| crystal | theory | TS Ni···N distance (bond cleavage) [Å] | absolute value of the transition-state imaginary frequency, frozen slab [cm-1] | net QTAIM charge on the adsorbate in the transition state [e] | zero-point energy correction to the forward activation energy [eV] |
|---|---|---|---|---|---|
| fragmentation of Ni(CH<sub>3</sub>N(CH<sub>2</sub>)CH<sub>2</sub>CH<sub>2</sub>N(CH<sub>3</sub>)CH<sub>3</sub>)Cl<sub>2</sub> into NiCl<sub>2</sub> and CH<sub>3</sub>N(CH<sub>2</sub>)CH<sub>2</sub>CH<sub>2</sub>N(CH<sub>3</sub>)CH<sub>3</sub> (all adsorbed) on the aluminum-terminated (10-11) facet of Ni<sub>2</sub>Al<sub>3</sub> | rev-vdW-DF2 | 3.93 | 46 | -3.67 | -0.04 |